At the PBE0-D3(BJ) level, the gas-phase reaction AgCl(SMe2) → AgCl + Me2S shows a Ag-S distance to the leaving ligand in the reactant of 2.365 Å, a total Wiberg-Mayer bond order to the leaving ligand of 0.36, a relaxed force constant of the bond that breaks of 104 N/m, a Bader charge on the leaving ligand in the reactant of 0.21 e and an electronic dissociation energy to unrelaxed fragments of 138 kJ/mol.